Computed values

Formula	Space group	Functional	Remark	Result
Y₂ScN₃ (yttrium scandium nitride)	P3̄m1, trigonal	the Bethe-Salpeter equation for an X-ray absorption spectrum (on r2SCAN's bands)	at one of N's 2 sites	cross-section at the first peak of the N K edge by the Bethe-Salpeter equation 1.69 Mb
CuNd₃SiS₇	P6₃, hexagonal	DFT-HSE06	4f levels left out	theoretical band gap 2.5 eV